Pb$_2$Sn$_2$Te$_2$SSe (space group Cm) was studied in DFT-LDA (remark: doubtful: it includes the strain energy of another functional's geometry), where its excess enthalpy over a mechanical mixture of Cm Pb$_2$Sn$_2$S$_3$Se and Cm Pb$_2$Sn$_2$Te$_3$Se equals 22.48 meV atom⁻¹.